Crystal; Case; Functional; Remark; Closest nonbonded contact between adsorbate F and surface Ge [angstrom]; Largest change in carbon-fluorine bond length on adsorption [angstrom]; Largest change in carbon-hydrogen bond length on adsorption [angstrom]
CH₃F on 2×1-reconstructed Si₀.₅Ge₀.₅(100) with both atoms of each dimer capped by one H; adsorbed without dissociation, 0.82/nm²; r2SCAN+rVV10; one random arrangement of the alloy; 3.17; 0.009; -0.001